SiNF (Pmn21) | the RPA on formation and cohesion (on r2SCAN's orbitals) | cohesive energy by the RPA 5.40 eV per atom | formation energy by the RPA -2.08 eV per atom
SrMg₂Sb₂ (P-3m1) | the RPA on formation and cohesion (on r2SCAN's orbitals) | cohesive energy by the RPA 2.89 eV per atom | formation energy by the RPA -0.94 eV per atom
NbNiAs (Pnma) | the RPA on formation and cohesion (on r2SCAN's orbitals) | cohesive energy by the RPA 5.28 eV per atom | formation energy by the RPA -0.60 eV per atom
RaCoF₆ (R-3m) | the RPA on formation and cohesion (on r2SCAN's orbitals) | cohesive energy by the RPA 3.87 eV per atom
β-PtO₂ | the RPA on formation and cohesion (on r2SCAN's orbitals) | cohesive energy by the RPA 4.02 eV per atom | formation energy by the RPA -0.52 eV per atom; vs experiment: PtO2 (phase not stated): formation enthalpy = -133.98 kJ/mol (298 K)
ordered MgTe₀.₂₅Se₀.₇₅ (R3m) | the RPA on formation and cohesion (on r2SCAN's orbitals) | cohesive energy by the RPA 3.25 eV per atom | formation energy by the RPA -1.40 eV per atom
Na2BaMg(PO4)2 (P-3) | the RPA on formation and cohesion (on r2SCAN's orbitals) | cohesive energy by the RPA 5.09 eV per atom | formation energy by the RPA -2.84 eV per atom
Y₂Pt₂O₇ (Fd-3m) | the RPA on formation and cohesion (on r2SCAN's orbitals) | cohesive energy by the RPA 5.57 eV per atom | formation energy by the RPA -2.22 eV per atom
Hf₃Se₄ (Cmmm) | the RPA on formation and cohesion (on r2SCAN's orbitals) | cohesive energy by the RPA 5.30 eV per atom | formation energy by the RPA -1.23 eV per atom
BiMoO₄ (Cmcm) | the RPA on formation and cohesion (on r2SCAN's orbitals) | cohesive energy by the RPA 4.84 eV per atom | formation energy by the RPA -1.72 eV per atom
D024 ZrPt₃ (P6₃/mmc) | the RPA on formation and cohesion (on r2SCAN's orbitals) | cohesive energy by the RPA 6.78 eV per atom
Sb₂TeI (R-3m) | the RPA on formation and cohesion (on r2SCAN's orbitals) | cohesive energy by the RPA 2.37 eV per atom | formation energy by the RPA -0.15 eV per atom